Simulation summary

Q: What does a dielectric-dependent hybrid + spin-orbit coupling give for a β-(AlxGa1−x)2O3 (x = 0.125)/β-Al0.5In0.25Ga1.25O3 heterostructure grown on β-Ga2O3(010)?
A: The ΔE_c (β-Al0.5In0.25Ga1.25O3 relative to β-Al0.25Ga1.75O3) is 0.000949 eV, the calculated bandgap of β-Al0.25Ga1.75O3 is 5.24 eV and the calculated bandgap of β-Al0.5In0.25Ga1.25O3 is 5.17 eV.